Calculated properties

Task: estimate the r2SCAN+rVV10 result for the reaction PCl2* → PCl* + Cl* (decomposition of an adsorbed fragment; the group's Cl moves to a surface Ge atom that is two bonds from its site, and its P atom bonds to a surface Ge atom that is bonded to its site) at neighbouring atoms of two dimers in one row (Ge-PCl2 and Ge-Cl) on otherwise adsorbate-free Ge(001)-(2×1) (2.56 nm² simulation cell) (remark: not checked against measurements).
Answer: reaction energy (negative = exothermic) -0.58 eV

Task: estimate the HSE06 result for a Sb dopant on a Ga site in gallium phosphide (GaP) (μ_tot(q = +1) = 1 μB, μ_tot(q = 0) = 0 μB) (remark: such values missed their lab check).
Answer: PL band width W(0 K) for electron capture by the +1 state 0.11 eV and emission FWHM at 0 K for hole capture in charge state 0 0.16 eV

Task: estimate the LDA + Kubo-Greenwood on PBEsol geometries result for randomly distributed Ru_Mo substitutional defects in Mo in Im-3m, no. 229 (concentration of 6.0 per 100 host sites, no thermal vibrations, isotropic average).
Answer: electrical resistivity in the T → 0 limit 13.9 micro-ohm cm and specific residual resistivity of the defects ρ0/c 2.3 μΩ cm per % of sites

Q: What does optB88-vdW//rev-vdW-DF2 give for *CH3CH(CH2)CH3 → *CH3C(CH2)CH3 + *H on NiAl(100) (Al-terminated) (remark: the same calculation in rev-vdW-DF2 missed its lab check; the barrier may be too low, as DFT didn't follow the whole path)?
A: The forward barrier Ea,fwd, referenced to the adsorbed reactant is 0.73 eV.

Task: estimate the r2SCAN result for F bound to the N vacancy in niobium nitride (NbN) in P-6m2, no. 187 (F coordination: 6 Nb + 8 N) (remark: rough, from a coarse k-mesh).
Answer: relaxation volume 3.1 Å3

Task: estimate the r2SCAN+rVV10 result for the band of the Si-O stretch of OH bonded to Si (mixed with the bend of OH bonded to Si; motion of the slab's own bonds; 7 modes per cell) at the reacting site before the step O-SiMe3* + WF6 → O-WF5* + SiMe3F (earlier: SiMe3(NMe2) binds at O-H and loses NMe2 as HNMe2) on α-cristobalite SiO2(101) surface with 4.9 single silanol groups per nm² (slab model with a cell area of 1.6 nm²) (remark: such values missed their lab check in r2SCAN+rVV10).
Answer: harmonic vibrational frequency of the band's lowest mode 892 cm-1, harmonic frequency ω of the band's highest-frequency mode 975 cm-1, harmonic frequency (E ⊥ surface) 928 cm-1 and ω_harm (E ∥ surface) 911 cm-1

Q: What does HSE06 give for a Bi dopant on a P site in zincblende AlP in F-43m, no. 216 (remark: spin-orbit coupling matters here, and is left out)?
A: The (+1/0) thermodynamic transition level above the valence band edge is 0.22 eV and the (+1/0) thermodynamic transition level below the conduction band edge is 2.06 eV.

Task: estimate the PBEsol result for F (interstitial) at the commensurate heterointerface of B20-type CoSi(001) and Ti(0001) (1.15 nm² of interface per solute atom, supercell with 6:15 surface cells, rotation angle 0°, in-plane strains in Ti of 3.4% and -0.5%) (remark: the same calculation in r2SCAN missed its lab check; an idealized interface, with no sites tried inside the Ti; the partner has distorted; a lower, rearranged form isn't counted; the interface was relaxed in a higher electronic state; the conductor would break within itself first).
Answer: effect of solute on work of separation, per solute atom, Rice-Wang (positive = cohesion-enhancing, negative = embrittling), Ti-side fracture surface carrying the solute -2.02 eV

Q: What does LC-ωPBE-D3(BJ)/SMD//B3LYP-D4 with no outer waters give for the aqueous conversion of [Ca(C2H7O7P2)(H2O)5]⁺ (distorted pentagonal bipyramidal, singlet, ligand bound by 2 phosphoryl O, protonated at alcohol O and phosphoryl O ×3) to [Ca(C2H7O7P2)(H2O)4]⁺ (octahedral, singlet, ligand bound by 2 phosphoryl O, protonated at alcohol O and phosphoryl O ×3) (balanced by liquid water; ligand, in any protonation state: 1-hydroxyethane-1,1-diphosphonate) (remark: not checked against measurements)?
A: The standard Gibbs energy change at 25 °C is 2.4 kJ mol⁻¹.

Q: What does LDA on r2SCAN+rVV10 geometries give for a shorted ferroelectric capacitor with P4mm KNbO3(001) meeting the terminal Co plane of CoAl(001) at both interfaces (16 cation planes thick, NbO2 bottom and KO top terminations, CoAl electrodes in the CsCl structure coherently strained to the film, atomically sharp monodomain model, upward polarization (toward the top interface)) (remark: the same calculation in HSE06 missed its lab check; carriers spilled into the film in r2SCAN+rVV10, so barriers and fields reflect a pinned band edge, not the interface)?
A: The electron barrier height for polarization directed away from the interface is 0.26 eV, the Schottky barrier for electrons ΦBn (P toward the contact) is -0.23 eV, the p-type Schottky barrier with polarisation pointing away from the interface is 1.26 eV and the hole barrier height for polarization directed toward the interface is 1.75 eV.

Q: What does r2SCAN with a full core hole give for an O atom (neighbours Ga at 1.83 Å (which has 4 O), Ga at 1.83 Å (4 O), Zn at 1.95 Å (4 O)) in amorphous oxide with a metal composition of In:Ga:Zn = 1:3:6 (quenched, defect-free, sample ID 5, 1 eV broadening applied, energy calibrant: measured ZnO peak) (remark: such values missed their lab check; a learned potential made the glass)?
A: The O K-edge absorption threshold (taken at a cross-section of 0.25 Mb) is 532.70 eV, the normalized first moment of the O K-edge XAS spectrum over 528–548 eV is 538.92 eV, the O K-edge XAS peak position (1st of 2 peaks) is 537.1 eV and the E_peak (O K-edge XAS, 2nd of 2 peaks) is 545.0 eV.

Q: What does r2SCAN+rVV10 give for the etch step CCl4(g) → CCl3 (on 2 Mg) + Cl (on 2 Mg), where the CCl3 is held only through its Cl, with no bond from its C to the surface (CCl4 breaking its C-Cl bond) on clean MgO(100) surface (lateral cell size: 1.41 nm²)?
A: The energy of the highest occupied state of the initial slab, referenced to vacuum is -5.46 eV and the vacuum-aligned LUMO level of the starting slab is -1.39 eV.

Q: What does RPBE on r2SCAN geometries give for K migration by the vacancy mechanism in ZrB2 in P6/mmm (on Zr's site, paired with a vacancy of Zr, rich limits set by the pure elements or spontaneous vacancies, ignoring other compounds) (remark: the same calculation in r2SCAN missed its lab check; may not be converged with the cell's size; diffusion in real samples may be far faster)?
A: The Q with thermal equilibrium vacancies (Zr-rich limit) is 10.19 eV and the Q with thermal equilibrium vacancies (B-rich limit) is 7.20 eV.

Q: What does r2SCAN+rVV10 give for RuCp2 adsorbed on bare amorphous HfO2 (coverage 0.84 per nm², intact) (remark: one small patch, and a learned potential made the glass)?
A: The substrate deformation energy E_def,sub is 0.21 eV, the adsorbate contribution to the deformation energy is 0.05 eV, the interaction energy between the deformed adsorbate and the deformed surface is -1.44 eV and the ΔEc,nl on adsorption (nonlocal dispersion term) is -0.48 eV.

Q: What does r2SCAN + T-matrix give for a C dopant on an O site in alpha-Al2O3 (neutral defect with 2 unpaired electrons) (remark: not checked against measurements; leaves out scattering by the defect's spin or reorientation)?
A: The first (lowest) phonon-scattering resonance frequency, from phase shifts, whether sharp or broad is 8.8 THz.

Task: estimate the r2SCAN+rVV10 result for the reaction GeH4(g) → GeH3* + H* (dissociative adsorption) at the two atoms of one dimer (bare As and bare As) on c(4×4)β reconstruction of clean GaAs(001) (mid-block dimer, 1.28 nm² periodic cell).
Answer: transition-state interatomic distance of the Ge–As bond made in the reaction 2.62 Å, transition-state interatomic distance of the H–As bond made in the reaction 1.76 Å, TS bond length of the Ge–H bond that is cleaved 2.05 Å and lower bound on ν‡ (imaginary mode, absolute value) 403 cm-1